Computed values

HISS gives V_O near the a-La2O3/a-HfO2 interface (d = 2.3 Å from interface 1 into a-La2O3, local coordination 4 × La) (remark: one site in one model; includes a wider rearrangement of the stack; a lower structure may be missing; the same calculation in HSE06 missed its lab check) a +2/0 CTL referenced to the VBM of amorphous La2O3 of 4.33 eV.